- α-aluminum(III) oxide (space group No. 167), C_Al-V_O complex, charge 0, spin 1/2, about C1 symmetry, nucleus: Al with 6 O at 1.81 to 2.03 Å, 2.4 Å from the atom with the most spin: DD-PBE0 on HSE06 geometries (remark: this charge is never the stable one) aluminum-27 nuclear quadrupole coupling eQV_zz/h -3.57 MHz, atomic spin population (Voronoi partitioning) 0.004 electrons